Computed values

Q: What does rev-vdW-DF2 give for the band of the antisymmetric Ge-H stretch of GeH3 bonded to Ge (2 modes per cell) at the reacting site after the step Ge2H6(g) → Ge2H5* + H* (at two bonded surface atoms (bare Si and bare Si)) on otherwise H-terminated Si(110) (1.3 nm² supercell) (remark: the product may have lower forms)?
A: The harmonic vibrational frequency (intensity-weighted average) is 2074 cm^-1.

Q: What does GGA-PBEsol give for the band of the O-H stretch of OH bonded to Si (one mode per cell) at the reacting site before the step O-SiMe3* + HfCl4 → O-HfCl3* + SiMe3Cl (earlier: SiMe3(NMe2) binds at O-H and loses NMe2 as HNMe2) on α-cristobalite SiO$_2$(101) surface with 4.9 single silanol groups per nm² (1.6 nm² supercell) (remark: such values missed their lab check in r2SCAN+rVV10)?
A: The harm. freq. is 3651 cm^-1.

Task: estimate the r²SCAN+rVV10 result for the band of the bend of OH bonded to two Hf (the 3rd highest in wavenumber of 4 such; one mode per cell) at the reacting site after the step O-H* + SiH3(NSi2H6) → O-SiH3* + disilazane on hydroxyl-terminated monoclinic HfO$_2$($\bar{1}$11) with 2.3 terminal and 2.3 bridged OH per nm² (1.3 nm² supercell) (remark: such values missed their lab check in r2SCAN+rVV10; the product may have lower forms).
Answer: harm. freq. 845 cm^-1 and harmonic vibrational frequency upon H-to-D isotopic substitution 613 cm^-1

Task: estimate the r²SCAN+rVV10 result for the band of the wag of NH2 bonded to Hf and Si (the 2nd highest in wavenumber of 3 such; one mode per cell) at the reacting site after the step N-H* + HfCl4 → N-HfCl3* + HCl on β-phase Si$_3$N$_4$ (0001) surface with areal densities of 6.0 NH$_2$/nm² and 6.0 NH/nm² (1.5 nm² supercell) (remark: such values missed their lab check in r2SCAN+rVV10; the product may have lower forms).
Answer: harm. freq. 904 cm^-1

Task: estimate the rev-vdW-DF2 result for the band of the W-O stretch of O bonded to C and W (mixed with the symmetric W-C stretch of C bonded to Mo, O and three W; 2 modes per cell) at the reacting site after the step Mo(CO)6 → Mo(CO)5* + CO* on bare W(110) surface (1.1 nm² supercell) (remark: such values missed their lab check in r2SCAN+rVV10; the product may have lower forms).
Answer: harmonic vibrational frequency (intensity-weighted average) 356 cm^-1

Task: estimate the r²SCAN+rVV10 result for the band of the symmetric N-H stretch of weakly hydrogen-bonded NH2 bonded to two Mo (one mode per cell) at the reacting site after the step NH3 → NH2* + H* (NH3 dissociates at a bond to H) on Mo(110)-(2×1)-O with O in threefold hollows at half-monolayer coverage (1.1 nm² supercell) (remark: such values missed their lab check in r2SCAN+rVV10; the product may have lower forms).
Answer: harm. freq. 3379 cm^-1 and harmonic vibrational frequency upon H-to-D isotopic substitution 2442 cm^-1

Task: estimate the rev-vdW-DF2 result for the band of the Ga-O stretch of O bonded to Ga and Si (one mode per cell) at the reacting site before the step O-H* + O-SiH2(NEt2)* → (O)2SiH2* + HNEt2 (earlier: SiH2(NEt2)2 binds at O-H and loses NEt2 as HNEt2) on InGaZnO$_4$ (amorphous, surface OH: 6.9 nm⁻²) (1.2 nm² supercell) (remark: such values missed their lab check in r2SCAN+rVV10; one small patch, and a learned potential made the glass).
Answer: harm. freq. 567 cm^-1

Task: estimate the GGA-PBEsol result for a pair made of an O dopant on a S site and a Ti dopant on a Mo site in molybdenite (MoS$_2$) (P6$_3$/mmc, No. 194) (2H polytype, at the measured lattice, charge -2, Cs symmetry, local vibrational mode: the 2nd highest of 3) (remark: may lie within the host's longitudinal optical band).
Answer: harm. freq. 491 cm^-1

Q: What does GGA-PBEsol give for the band of the skeletal bend at CH bonded to two C and Ru (mixed with the skeletal bend at CH bonded to two C and two Ru; antisymmetric Ru-C stretch of CH bonded to two C and Ru; the 4th highest in wavenumber of 4 such; one mode per cell) at the reacting site after the step RuCp2 → C10H9Ru* + H* (RuCp2 dissociates at a C-H bond of a ring) on bare Ru(0001) (1.0 nm² cell) (remark: such values missed their lab check in r2SCAN+rVV10; the product may have lower forms)?
A: The harm. freq. is 552 cm^-1.